Calculated properties

Calculations on Pb2TcF8 (C2/m, monoclinic) with r2SCAN yield a distance to the convex hull of 0.0 meV/atom, an atomisation energy per atom of 4.27 eV atom⁻¹, a density ρ of 6.12 g cm⁻³ and a SOC-corrected formation energy of -2.477 eV atom⁻¹.